With r2SCAN+D3(BJ), we obtain for ordered GaTe0.5S0.5 (P6_3mc, no. 186) a volume of 25.8 Å³ per atom.